First-principles data

Crystal	Space group	System	Theory	Remark	Result
uncovered (111) face of copper	-	intact adsorbed HNEtMe, at a coverage of 1.14/nm²	r2SCAN on r2SCAN+rVV10 geometries	-	adsorbate-modified work function 3.65 eV
shorted thin-film capacitor of wurtzite-structured Zn0.67Mg0.33O(0001) with Ti-terminated TiC(111) as top and bottom electrodes	-	film thickness 8 cation layers, ordered zigzag chains of the minor cation, B1-TiC constrained to the film's in-plane lattice, one domain	r2SCAN+rVV10	the same calculation in HSE06 missed its lab check; the electrode is strained by up to 6.1%; an interface reacted; carriers spilled into the film in r2SCAN+rVV10, so barriers and fields reflect a pinned band edge, not the interface	electron barrier height for polarization directed away from the interface -0.98 eV; electron barrier Φe at the interface with positive bound polarization charge 0.27 eV; Φp (P pointing away from the interface) 3.10 eV; hole barrier Φh at the interface with positive bound polarization charge 1.85 eV
amorphous mixed oxide of indium, gallium and zinc in the atomic proportions 3:1:1	-	O atom (bonded to 2 In and 2 Zn; 3.52 Å from the defect) at an O vacancy (charge +2; the missing O was bonded to 2 In and 2 Zn; nearest metals Zn at 2.1 Å, In at 2.2 Å, In at 2.4 Å, Zn at 3.1 Å and In at 3.8 Å)	r²SCAN	such values missed their lab check; a learned potential made the glass	C_Q (e²qQ/h) of ¹⁷O 4.20 MHz; ηQ 0.84
third transition state in the aqueous cleavage of the Si-N bond of SiCl(OH)2-NHSiH3 (a cluster model of nitride with leftover Cl) by water (helped by NH3)	-	3 further explicit waters, etchant at 1 mol/L, associative path; at this point: Si-N breaks and H transfer	ωB97M-V/SMD//B3LYP-D4	-	Wiberg bond order (WBO) of the silicon–nitrogen bond to the leaving group 0.19; charge of the central Si in Knizia's intrinsic atomic orbital scheme 1.75 e; IAO charge on the leaving N -0.98 e
(0001) face of beta-Si3N4 carrying 6.0 NH2 sites and 6.0 NH sites per nm²	-	band of the rock of NH2 bonded to Si (the higher in wavenumber of 2 such; 4 modes per cell) at the reacting site after the step N-MoF5* + N2H4 → N-MoF4(NHNH2)* + HF (earlier: MoF6 binds at N-H and loses F as HF; one surface proton had also moved), 1.5 nm² surface cell	PBEsol	not checked against measurements; the product may have lower forms; rough, from few k-points	sum of the two in-plane components of the infrared intensity per cell 570 km/mol
an isolated pair of neutral Lu and Pb atoms	-	lowest electronic state found, head-on collision, by centre-of-mass energy	scalar-relativistic PBE0	not checked against measurements	minimum interatomic separation R_min in a collision at 300 eV 1.021 Å; minimum interatomic separation R_min in a collision at 1000 eV 0.776 Å; minimum interatomic separation R_min in a collision at 3000 eV 0.587 Å
aluminum nitride	-	Mg–vacancy complex (Mg_Al–v_Al), net spin moment: 2 μB for charge +2, 1 μB for charge +1, metastable defect configuration for charge +1	DD-r2SCAN	the same atoms are lower as another defect; one charge is never the lowest (negative U); such values missed their lab check	emission FWHM at 0 K for electron capture in charge state +2 0.58 eV
bare rutile GeO2(110)	-	ordered monolayer of the sulfonic acid C18H38O3S (R-SO3H → RSO3* + H*, R = octadecyl, H* on a surface anion), surface density 3.74 molecules per nm², 2 in each cell	r2SCAN+rVV10 on rev-vdW-DF2 geometries	not checked against measurements; sensitive to the slab's thickness	energy change per molecule on reaction of the gas with the uncoated surface (negative if energy is released) -3.74 eV
α-cristobalite SiO2(101) with 4.9 NH2 per nm²	-	etch step (*O)3SiF + HF(g) → (*O)2SiF2 + *OH (HF breaking the Si-O back bond), 1.63 nm² cell	r2SCAN+rVV10	not checked against measurements; the surface is metastable, as it has a lower form	energy of adsorption before reaction (negative = favourable) -0.68 eV; E(product) − E(separated reactants) 0.03 eV; reaction energy E_rxn of product formation at the best site located, referenced to infinitely separated reactants -0.51 eV
theta-alumina	-	diffusion of interstitial Zn, path: the lowest for long-range travel along one line, charge +2	r²SCAN	a rival form or path lies close; it may have changed its form; not checked against measurements	migration energy at -2% biaxial strain in the (001) plane 1.501 eV
fourth transition state in the aqueous cleavage of the Si-N bond of Si(NH2)(OH)2-N(SiH3)2 (a cluster model of silicon nitride) by OH⁻ with N(CH3)4⁺	-	3 further explicit waters, etchant at 1 mol/L, its parts already together, associative path; at this point: Si-N breaks and H transfer	ωB97M-V/SMD//B3LYP-D4	-	Wiberg bond order (WBO) of the silicon–nitrogen bond to the leaving group 0.18; charge of the central Si in Knizia's intrinsic atomic orbital scheme 1.82 e; IAO charge on the leaving N -1.37 e
P GB diffusion in fcc Ir (along the Σ7 (321)[-111] symmetric tilt GB)	-	-	r²SCAN	this method missed its lab check	Ea along [-111], with any defect formation energy included 1.71 eV; Ea along [1-45], with any defect formation energy included 2.39 eV; change in diffusion activation energy from bulk to boundary (direction of lowest activation energy) -0.41 eV; Qgb,min − Q_bulk + E_seg -2.41 eV
a-Hf2Si2O5N2	-	reaction Hf-O + H2 → Hf-H + H-O of one molecule with one Hf-O bond, at one 2.17 Å bond taken as typical, where the attacked hafnium bonds to 6 O and 1 N and the departing oxygen to 1 Si and 2 Hf, making angles of 98° and 121° with the bond	r2SCAN+rVV10	barely checked against measurements; a learned potential made the glass; other bonds change too; probably about 0.2 eV too low, to judge by coupled cluster on molecules; the search is unsure in glasses with a metal; the attacked bond doesn't fully break	barrier height ΔE‡ relative to the infinitely separated molecule and glass 1.85 eV
lithium in place of an titanium atom in amorphous Ru50Ti50	-	unweighted average over sites	PBEsol on r2SCAN geometries	not checked against measurements; a learned potential made the glass; only 1 site gave a value; sites were chosen for an easy hop of the host's atom	attractive interaction energy with a neighbouring Ti vacancy (negative if repulsive) -0.08 eV; migration barrier into a neighboring Ti vacancy 0.58 eV
Re_i in amorphous Ta40W35Si25	-	starting positions at the largest voids, after relaxation, mean over sites	r²SCAN	not checked against measurements; a learned potential made the glass; the glass settled further at some sites	heat of solution relative to bulk Re 0.75 eV
homogeneous gas-phase protolytic reaction between W(CH3O)3Cl2 and CH3OH producing W(CH3O)4Cl and HCl	-	-	collision-limit rate theory on ωB97M-V//ωB97X-D3(BJ)	this method missed its lab check on rates; no saddle was found, and the real rate may be far lower; a second search found a slower path, over a saddle; strong spin-orbit coupling is left out	upper limit to log10 of the reaction efficiency k/k_coll at 100 °C (high-pressure limit) -3.2; upper limit to log10 of the reaction efficiency k/k_coll at 200 °C (high-pressure limit) -2.8; upper limit to log10 of the reaction efficiency k/k_coll at 300 °C (high-pressure limit) -2.5; upper limit to log10 of the reaction efficiency k/k_coll at 400 °C (high-pressure limit) -2.4
Ru2Al3	I4/mmm	Si migration by the vacancy mechanism, on Al's site, paired with a vacancy of Al	r²SCAN	not checked against measurements; activation energies built on it missed their lab check	migration energy in the (001) plane 1.33 eV; upper-bound activation energy for migration in three dimensions 3.55 eV; E_saddle,max (solute hops) − E_min (solute–vacancy pair) 1.33 eV
monoclinic hafnium oxide	-	C–S complex (C_O–S_O), charge +1, spin 1/2, on the O site with 3 Hf at a mean 2.08 Å and the O site with 3 Hf at a mean 2.08 Å, about C1 symmetry, nucleus: Hf with 6 O at 2.03 to 2.27 Å, 1 C at 2.25 Å and 1 S at 3.22 Å, 2.25 Å from the atom with the most spin	HSE06	the isotropic part lacks core polarization	¹⁷⁷Hf HFC principal value Aii (lowest in magnitude) 14.3 MHz; ¹⁷⁷Hf A-tensor eigenvalue of intermediate magnitude 15.5 MHz; hafnium-177 hyperfine interaction tensor eigenvalue farthest from zero 24.3 MHz
W/o-HfO2/W stack in short circuit ((001)-oriented Pca2_1 film, (110)-oriented metal)	-	8 cation planes thick, bcc W strained to fit the film, abrupt single-domain model, polarization counted from cubic fluorite, with 1/2 O removed and 1/2 N added for each outermost cation at its top interface	PBEsol on r2SCAN+rVV10 geometries	not checked against measurements; such voltages were far off in lab checks, mostly with the wrong sign	V_built-in (top-electrode minus bottom-electrode electron barrier, zero electric displacement) -0.39 V
extra hydrogen atom in an interstitial position near the boundary between SiO2 (amorphous) and MoS2 (monolayer)	-	0.4 Å into the monolayer MoS2 from interface 2, bonded to 1 O at charge +1, bonded to 1 S at charge -1, Fermi level at the VBM of monolayer MoS2, against H2 molecules	HISS	one site in one model; not checked against measurements	formation energy, charge state 0 1.42 eV
4H-silicon carbide	-	vanadium incorporated on the Si sublattice neighboring a C self-interstitial, 4H polytype, charge 0, spin 1/2, on the quasi-cubic site of Si, about Cs symmetry, nucleus: Si with 4 C at 1.85 to 1.89 Å, 3.33 Å from the atom with the most spin, mean of 2 alike	HSE06	-	site spin magnetisation (Voronoi-cell integration) 0.030 electrons; PAW-sphere s spin population of the atom 0.007 electrons; local p-channel spin population (PAW-sphere projection) 0.020 electrons; d-projected spin magnetization within the atom's PAW sphere 0.002 electrons
amorphous Ga2O3	-	O atom (bonded to 3 Ga; 3.76 Å from the defect) (the higher in coupling of 2 such) at interstitial H (charge -1; as a hydroxyl; nearest metals Ga at 2.3 Å, Ga at 2.3 Å, Ga at 2.4 Å, Ga at 2.5 Å and Ga at 2.9 Å)	HSE06 on r2SCAN geometries	such values missed their lab check; a learned potential made the glass; metals trap two of the electrons; includes a lasting rearrangement of the glass	C_Q (e²qQ/h) of ¹⁷O 6.08 MHz
rutile titanium dioxide	-	Pd incorporated on the Ti sublattice, charge -2, spin 1, about D2h symmetry, nucleus: Ti with 6 O at 1.86 to 2.01 Å, 2.93 Å from the atom with the most spin, mean of 2 alike	HSE06	hardly checked against measurements for such a metal; much of the isotropic part may be the PAW potential's error; the orbital term is left out, and may be large	smallest-magnitude principal value of the ⁴⁷Ti hyperfine tensor 0.29 MHz; intermediate-magnitude principal value of the ⁴⁷Ti hyperfine tensor 0.47 MHz; largest-magnitude principal value of the ⁴⁷Ti hyperfine tensor 0.76 MHz; core contribution to A_iso(⁴⁷Ti) -0.06 MHz
Sn(CH3)2Cl2 + Al(CH3)3 → Sn(CH3)3Cl + Al(CH3)2Cl (gas-phase ligand exchange)	-	-	r2SCAN-D4//ωB97X-D3(BJ)	not checked against measurements	ΔH‡(298 K) relative to separated reactants on the singlet surface -0.7 kJ mol⁻¹